Calculated properties

Crystal	Method	Remark	ΔEv (Mo0.25W0.75S2 relative to MoS2) [eV]
MoS2 on Mo0.25W0.75S2	r²SCAN+rVV10 with HSE06 band edges	this method failed a lab check: barrier for holes	0.284